crystal, space group, case, experiment, theory, remark, result
Ba4Zr3TiO12, No. 123, -, -, HSE06, -, computed band gap with SOC 3.37 eV; mass density 6.20 g/cm^3; E_compound − E_competing phases 13 meV/atom
Ag2SiS3, No. 14, -, -, r²SCAN+D4, -, modulus of elasticity in shear 15 GPa; Young's modulus 39 GPa
TlSc3N2, P63/mmc, (10-12) surface, -, r2SCAN, -, γ_surf 1.45 J m-2
Ba8W16SiO51(TeO3)7, No. 8, -, -, r2SCAN, -, ΔHf -2.33 eV/atom
zinc cobaltite (ZnCo2O4), No. 227, -, -, r2SCAN, -, net spin moment 0.00 μ_B/atom
CeCu2Ge2(112) surface, No. 139, -, -, r2SCAN, -, γ_surf 1.29 J m-2
La2GaN3, No. 15, -, -, r²SCAN+rVV10, -, net spin moment 0.00 μ_B/atom
Ca2Mo3O8, No. 2, -, -, r²SCAN+U+rVV10, -, site magnetic moment (max.) 1.08 μB; μ0M 0.13 T
Cu16Cd8Sn7ReTe16S16, No. 42, -, -, HSE06, -, computed VBM–CBM gap 0.53 eV
Rb2Te5, No. 12, -, -, r²SCAN+rVV10, -, mass density 4.94 g/cm^3; E_compound − E_competing phases -19 meV/atom; cohesive energy Ec 2.67 eV/atom
Zr5N4, No. 87, spin-unpolarized, -, r2SCAN, -, mass density 7.02 g/cm^3; cohesive energy Ec 7.05 eV/atom; DOS at the Fermi level 0.514 per eV per atom
Mn5Fe5Si6, Amm2, -, -, r2SCAN, -, site magnetic moment (max.) 3.24 μB; μ0M 1.48 T; unsigned degree of spin polarisation at EF 45 %; energy advantage of parallel spin alignment over the best alternative arrangement 19 meV per magnetic atom
NbPtTe5, No. 63, -, -, r²SCAN+rVV10, -, sliding barrier ΔE_slide 3.05 meV Å⁻²; energy barrier for interlayer sliding at the more resistant gap if two exist 3.05 meV Å⁻²
Ba5CaIr4O18, No. 1, -, -, r2SCAN, -, site magnetic moment (max.) 0.95 μB; μ0M 0.00 T; energy advantage of parallel spin alignment over the best alternative arrangement -83 meV per magnetic atom
Sm2SeS2, No. 71, -, -, HSE06, 4f levels left out, computed direct band gap 2.89 eV; computed band gap with SOC 2.59 eV
Ba24AgMo7O48, No. 2, -, -, r2SCAN, the magnetic order is undecided, site magnetic moment (max.) 0.05 μB; μ0M 0.01 T; unsigned degree of spin polarisation at EF 81 %
YPtGe, Pnma, -, -, r2SCAN, -, average volume per atom 19.4 Å3/atom
Ac5Ir2O12, No. 12, -, -, r2SCAN, -, elongation of the Wulff shape 1; Wulff shape flatness 1.35; relative area of the most exposed facet family in the Wulff construction 49 %; surface energy weighted by Wulff facet area fractions 0.897 J m-2; energy of formation of a 5 nm nanocrystal -2.638 eV/atom; ECS sphericity 0.89
scandium(III) oxide (Sc2O3), No. 167, -, Sc2O3 (Ia-3): formation enthalpy -3.951 eV/atom (298 K), SCAN, -, ΔHf -3.87 eV/atom
AuCd-type MoPt(001) surface, -, -, -, "RPA, on RPBE's structures", -, adsorption energy of CO in the random phase approximation -1.18 eV
Zr3C, R-3m, -, -, r2SCAN, -, bulk modulus B0 114 GPa
Magnéli phase V6O11, -, -, -, HSE06, -, computed VBM–CBM gap 1.17 eV
Zn2SnSiN4, No. 31, -, -, r²SCAN+rVV10, -, bulk modulus B0 186 GPa
CsTeSe3, P21/c, (10-2) surface, -, r2SCAN, -, adsorption energy of the undissociated CH4 molecule with the r²SCAN meta-GGA -0.09 eV